Mo on Si's site near the interface of amorphous SiO2 on monolayer MoS2, 3.1 Å into the amorphous SiO2 from interface 2, at a site bonded to 4 O by HSE06+D3(BJ) (remark: one site in one model; includes a wider rearrangement of the stack; this method missed its lab check) -> ε(+1/0) − E$_{VBM}$ (monolayer MoS$_{2}$) 0.40 eV, E$_{C}$ − ε(+1/0) for monolayer MoS$_{2}$ 1.72 eV, Fermi level above the amorphous SiO$_{2}$ VBM at which charge states +1 and 0 have equal formation energy 3.15 eV, conduction band minimum of amorphous SiO$_{2}$ minus the (+1/0) charge transition level 4.32 eV